crystal	case	method	remark	C_Q(¹⁷O) [MHz]
amorphous InGaZnO₄	O atom (bonded to 1 In, 1 Ga and 1 Zn; 3.14 Å from the defect) at interstitial H (charge -1; as H on metal; nearest metals In at 1.9 Å, In at 2.0 Å, Zn at 3.3 Å, Zn at 3.3 Å and Ga at 3.3 Å)	HSE06 on r2SCAN geometries	such values missed their lab check; a learned potential made the glass; usually not the lowest form at this charge	4.73